formula  system  functional  remark  result
gaseous Mo(NH2)3  name: triamidomolybdenum  binary-encounter-Bethe (BEB) theory on G0W0 levels//ωB97X-D3(BJ)  not checked against measurements  electron-impact ionization rate coefficient (Maxwellian electrons, kT = 2 eV) 9.9e-16 m³/s; electron-impact ionization rate coefficient (Maxwellian electrons, kT = 3 eV) 5.9e-15 m³/s; electron-impact ionization rate coefficient (Maxwellian electrons, kT = 5 eV) 3e-14 m³/s; electron-impact ionization rate coefficient (Maxwellian electrons, kT = 10 eV) 1.3e-13 m³/s
gaseous HCN  name: hydrogen cyanide  binary-encounter-Bethe (BEB) theory on G0W0 levels//ωB97X-D3(BJ)  not checked against measurements  electron-impact ionization rate coefficient (Maxwellian electrons, kT = 2 eV) 2.5e-17 m³/s; electron-impact ionization rate coefficient (Maxwellian electrons, kT = 3 eV) 3.4e-16 m³/s; electron-impact ionization rate coefficient (Maxwellian electrons, kT = 5 eV) 3.1e-15 m³/s; electron-impact ionization rate coefficient (Maxwellian electrons, kT = 10 eV) 2e-14 m³/s
gaseous HfCl3(OiPr)  name: trichloro(isopropoxo)hafnium  binary-encounter-Bethe (BEB) theory on Hartree-Fock orbitals with an ωB97M-V threshold  not checked against measurements  electron-impact ionization rate coefficient (Maxwellian electrons, kT = 2 eV) 2.7e-16 m³/s; electron-impact ionization rate coefficient (Maxwellian electrons, kT = 3 eV) 2.9e-15 m³/s
gaseous Te(tBu)Cl  name: (tert-butyl)chlorotellurium  binary-encounter-Bethe (BEB) theory on G0W0 levels//ωB97X-D3(BJ)  not checked against measurements  electron-impact ionization rate coefficient (Maxwellian electrons, kT = 2 eV) 9.7e-16 m³/s; electron-impact ionization rate coefficient (Maxwellian electrons, kT = 3 eV) 6.3e-15 m³/s; electron-impact ionization rate coefficient (Maxwellian electrons, kT = 5 eV) 3.5e-14 m³/s; electron-impact ionization rate coefficient (Maxwellian electrons, kT = 10 eV) 1.6e-13 m³/s
gaseous Co(CO)4  name: tetracarbonylcobalt  binary-encounter-Bethe (BEB) theory on G0W0 levels//ωB97X-D3(BJ)  not checked against measurements  electron-impact ionization rate coefficient (Maxwellian electrons, kT = 2 eV) 4.1e-16 m³/s; electron-impact ionization rate coefficient (Maxwellian electrons, kT = 3 eV) 2.6e-15 m³/s; electron-impact ionization rate coefficient (Maxwellian electrons, kT = 5 eV) 1.6e-14 m³/s; electron-impact ionization rate coefficient (Maxwellian electrons, kT = 10 eV) 8.7e-14 m³/s
gaseous TiCpCl3  name: trichloro(cyclopentadienyl)titanium  binary-encounter-Bethe (BEB) theory on G0W0 levels//ωB97X-D3(BJ)  not checked against measurements  electron-impact ionization rate coefficient (Maxwellian electrons, kT = 2 eV) 6e-16 m³/s; electron-impact ionization rate coefficient (Maxwellian electrons, kT = 3 eV) 5.2e-15 m³/s; electron-impact ionization rate coefficient (Maxwellian electrons, kT = 5 eV) 3.5e-14 m³/s; electron-impact ionization rate coefficient (Maxwellian electrons, kT = 10 eV) 1.8e-13 m³/s
gaseous NiCl2(PH3)  name: dichloro(phosphine)nickel  binary-encounter-Bethe (BEB) theory on G0W0 levels//ωB97X-D3(BJ)  not checked against measurements  electron-impact ionization rate coefficient (Maxwellian electrons, kT = 2 eV) 3.3e-16 m³/s; electron-impact ionization rate coefficient (Maxwellian electrons, kT = 3 eV) 2.9e-15 m³/s; electron-impact ionization rate coefficient (Maxwellian electrons, kT = 5 eV) 1.9e-14 m³/s; electron-impact ionization rate coefficient (Maxwellian electrons, kT = 10 eV) 9.9e-14 m³/s
gaseous Si(OH)(OMe)2  name: hydroxodimethoxosilicon  binary-encounter-Bethe (BEB) theory on G0W0 levels//ωB97X-D3(BJ)  not checked against measurements  electron-impact ionization rate coefficient (Maxwellian electrons, kT = 2 eV) 3.4e-16 m³/s; electron-impact ionization rate coefficient (Maxwellian electrons, kT = 3 eV) 2.6e-15 m³/s; electron-impact ionization rate coefficient (Maxwellian electrons, kT = 5 eV) 1.7e-14 m³/s; electron-impact ionization rate coefficient (Maxwellian electrons, kT = 10 eV) 9.1e-14 m³/s